Calculated properties

PBEsol predicts that GeTiO3 in R-3 has a density of 3.997 g cm⁻³, a mean NN distance of 1.914 angstrom, a lattice constant a of 4.979 angstrom, a c of 19.56 angstrom and an average Ge-site bond length (6 nearest neighbors) of 2.689 angstrom.
Experimentally, MnTe (hexagonal, P63/mmc) has a density of 6 g/cm³ (298 K). PBEsol gives MnTe in Fm-3m (remark: not the ground state) a density of 6.936 g cm⁻³, a mean NN distance of 2.796 angstrom, a lattice constant a of 5.591 angstrom and an average Te-site bond length (6 nearest neighbors) of 2.796 angstrom.
PBE gives ZnCdGeO4 in Pmma a density of 6.130 g cm⁻³, a mean NN distance of 1.975 angstrom, a lattice constant a of 6.125 angstrom, a lattice parameter b of 3.145 angstrom, a c of 8.842 angstrom and an average Ge-site bond length (6 nearest neighbors) of 1.991 angstrom.
PBEsol gives SnNiS2 in P-3m1 a density of 5.827 g cm⁻³, a mean NN distance of 2.477 angstrom, a lattice constant a of 3.509 angstrom, a c of 6.456 angstrom and an average Sn-site bond length (8 nearest neighbors) of 2.970 angstrom.
PBE predicts that ordered ZnS0.2Te0.8 in R3m has a density of 5.229 g cm⁻³, a mean NN distance of 2.577 angstrom, a lattice constant a of 4.279 angstrom, a c of 52.23 angstrom and an average Zn-site bond length (4 nearest neighbors) of 2.620 angstrom.
PBE predicts that Ga3NAs2 in I-4m2 has a density of 5.386 g cm⁻³, a mean NN distance of 2.277 angstrom, a lattice constant a of 3.802 angstrom, a c of 15.92 angstrom and an average N-site bond length (4 nearest neighbors) of 2.134 angstrom.
PBE gives SnC3O8 in P3m1 a density of 2.191 g cm⁻³, a mean NN distance of 1.369 angstrom, a lattice constant a of 4.726 angstrom, a c of 11.08 angstrom and an average C-site bond length (4 nearest neighbors) of 1.632 angstrom.
r2SCAN+rVV10 predicts that ordered MoS0.5Se0.5Te in P-6m2 (P-6m2 atomic arrangement with 14% mixed pairs) has a density of 6.920 g cm⁻³, a mean NN distance of 2.592 angstrom, a lattice constant a of 3.384 angstrom and a c of 27.01 angstrom.
PBEsol predicts that Cr2Y2O3S3 in P-4m2 has a density of 4.492 g cm⁻³, a mean NN distance of 2.176 angstrom, a lattice constant a of 3.691 angstrom, a c of 11.56 angstrom and an average Cr-site bond length (5 nearest neighbors) of 2.068 angstrom.
PBEsol predicts that MoPbO2S in P4/mmm has a density of 7.959 g cm⁻³, a mean NN distance of 2.235 angstrom, a lattice constant a of 3.954 angstrom, a c of 4.900 angstrom and an average Pb-site bond length (12 nearest neighbors) of 3.031 angstrom.
PBE predicts that NiIr2HfSi4 in Pm has a density of 10.31 g cm⁻³, a mean NN distance of 2.389 angstrom, a lattice constant a of 5.007 angstrom, a lattice parameter b of 3.760 angstrom, a c of 6.372 angstrom and a conventional-cell β of 99.92 °.
rVV10 predicts that MoVSTe3 in P3m1 has a density of 6.381 g cm⁻³, a mean NN distance of 2.650 angstrom, a lattice constant a of 3.519 angstrom, a c of 13.63 angstrom and an average V-site bond length (6 nearest neighbors) of 2.714 angstrom.
PBE gives CoMo in R-3m (remark: not the ground state) a density of 9.647 g cm⁻³, a mean NN distance of 2.647 angstrom, a lattice constant a of 2.676 angstrom, a c of 12.90 angstrom and an average Co-site bond length (12 nearest neighbors) of 2.662 angstrom.
Experiment gives ScAlO3 (perovskite, Pnma) a density of 4.28 g/cm³. PBE predicts that ScAlO3 in R3c has a density of 3.963 g cm⁻³, a mean NN distance of 1.928 angstrom, a lattice constant a of 5.111 angstrom, a c of 13.32 angstrom and an average Al-site bond length (6 nearest neighbors) of 1.943 angstrom.
PBEsol gives NiVSi in F-43m a density of 5.744 g cm⁻³, a mean NN distance of 2.347 angstrom, a lattice constant a of 5.420 angstrom and an average Ni-site bond length (8 nearest neighbors) of 2.347 angstrom.
PBE gives NbSTe in F-43m a density of 5.526 g cm⁻³, a mean NN distance of 2.598 angstrom, a lattice constant a of 10.67 angstrom and an average Nb-site bond length (3 nearest neighbors) of 2.430 angstrom.
PBEsol gives Pb3Si5 in Amm2 a density of 5.960 g cm⁻³, a mean NN distance of 2.489 angstrom, a lattice constant a of 4.234 angstrom, a lattice parameter b of 8.134 angstrom, a c of 12.33 angstrom and an average Pb-site bond length (4 nearest neighbors) of 2.723 angstrom.
PBEsol predicts that ordered NaBr0.25Cl0.75 in Pm-3m (biaxial ε∥ = +4.5%, (001) plane) has a density of 2.345 g cm⁻³, a mean NN distance of 2.793 angstrom, a d_min(Br–first shell) of 2.793 angstrom, a longest Br–X distance (X = first-shell neighbor) of 2.969 angstrom and a strain perpendicular to the (001) plane of -1.694 %.
PBE+D3(BJ) gives ordered Ta0.75Nb0.25SSe in P3m1 a density of 7.430 g cm⁻³, a mean NN distance of 2.520 angstrom, a lattice constant a of 3.364 angstrom, a c of 24.62 angstrom and an average Ta-site bond length (6 nearest neighbors) of 2.549 angstrom.
r2SCAN predicts that Mg2Sb2O7 in C2/m has a density of 4.482 g cm⁻³, a mean NN distance of 1.914 angstrom, a lattice constant a of 6.414 angstrom, a lattice parameter b of 9.119 angstrom, a c of 5.198 angstrom and a conventional-cell β of 99.96 °.
PBEsol gives V2BiNaO7 in C2 a density of 4.479 g cm⁻³, a mean NN distance of 1.811 angstrom, a lattice constant a of 7.339 angstrom, a lattice parameter b of 9.196 angstrom, a c of 4.993 angstrom and a conventional-cell β of 101.2 °.
PBEsol gives MgLiAs in P4/nmm a density of 3.416 g cm⁻³, a mean NN distance of 2.611 angstrom, a lattice constant a of 3.926 angstrom, a c of 6.695 angstrom and an average As-site bond length (9 nearest neighbors) of 2.714 angstrom.
PBEsol gives ZnAu in R-3m a density of 13.96 g cm⁻³, a mean NN distance of 2.732 angstrom, a lattice constant a of 2.884 angstrom, a c of 12.99 angstrom and a shortest interatomic distance involving Au of 2.732 angstrom.
LDA predicts that La2ScMo in Pmm2 has a density of 7.574 g cm⁻³, a mean NN distance of 2.927 angstrom, a lattice constant a of 3.017 angstrom, a lattice parameter b of 5.133 angstrom, a c of 5.928 angstrom and an average Mo-site bond length (12 nearest neighbors) of 3.189 angstrom.